Computed values

Calculations on Ca2Pd5InAl2 (P4/mbm) with r2SCAN yield a Ca 3d PDOS at EF (states/eV/Ca atom) of 0.24, a Pd 4d PDOS at EF (states/eV/Pd atom) of 0.16, an In 5s PDOS at EF (states/eV/In atom) of 0.072, an In 5p PDOS at EF (states/eV/In atom) of 0.31 and an Al 3p PDOS at EF (states/eV/Al atom) of 0.42. With HSE06, we obtain for Ca3HfSi2O9 (P2_1/c) a calculated band gap of 6.44 eV. Calculations on LaTa2Ge2 (I4/mmm) with r2SCAN (remark: metallic, and in good metals electrons carry most of the heat) yield an electronic thermal conductivity κe at room temperature estimated using the Wiedemann-Franz law of 46 W/(m·K), a B/G of 2.06, a speed of sound (longitudinal) of 4.47 km/s, a shear-wave speed cs of 2.43 km/s, a vm of 2.71 km/s, a T_Debye of 294 K and a theoretical minimum κL of 0.69 W/(m·K). With r2SCAN, we obtain for La4MgFe (Immm) a bare plasma frequency ωpl of 2.04 eV, a Fermi velocity vF (rms) of 2.22 ×10⁵ m/s, a resistivity–mean free path product (ρλ) of 28.6 ×10⁻¹⁶ Ω m², a lowest free-carrier plasma energy of 1.75 eV, a highest plasma frequency ωp in any direction of 2.24 eV and a best-axis ρλ of 24.9 ×10⁻¹⁶ Ω m². With r²SCAN+rVV10, we obtain for Sr3AsBrCl2 (P4/mmm) a number of electrons in occupied 3p states per Cl atom of 5.8 and a centroid of the occupied Cl 3p PDOS (E_VBM = 0) of -4.41 eV. Calculations on Y5CoTe4 (I4/m) with r²SCAN+rVV10 yield a mean atomic volume of 28.4 Å^3/atom. With r²SCAN+rVV10, we obtain for Pb3Cu2I8 (C2/m) a centroid of the occupied I 5p PDOS (E_VBM = 0) of -2.31 eV. With r²SCAN+SOC, we obtain for Li3TlIn2O6 (C2/m) a spin splitting of the valence band of 0.00 meV, a k-linear spin-splitting coefficient of the valence band of 0.00 eV Å, a conduction-electron spin splitting of 0.00 meV and a SOC-induced spin-splitting parameter α (conduction band) of 0.00 eV Å. Calculations on Cs5IO6 (C2/m) with r2SCAN yield an energy above the ground-state hull of 0.0 meV/atom, an atomization energy per atom of 3.08 eV/atom, a density of 5.36 g cm⁻³ and an energy of formation including the spin-orbit interaction of -1.269 eV/atom. With r²SCAN+rVV10, we obtain for CrTeS (P3m1) a reflectivity (450 nm) of 38 %, a reflectivity (550 nm) of 40 %, a reflectivity (633 nm) of 41 % and a reflectivity (650 nm) of 40 %. Calculations on CaMgAu4Sn2 (R-3m) with r2SCAN yield a Ca 3d PDOS at EF (states/eV/Ca atom) of 0.35, an Au 5d PDOS at EF (states/eV/Au atom) of 0.065, a Sn 5s PDOS at EF (states/eV/Sn atom) of 0.047 and a Sn 5p PDOS at EF (states/eV/Sn atom) of 0.47. With r²SCAN shifted to the HSE06 gap, we obtain for Pb2(CO3)F2 (Pbcn) a RI at 589 nm (along a) of 1.99, a refractive index at 589 nm for light polarized along b of 1.99 and a refractive index along the c axis at 589 nm of 1.88.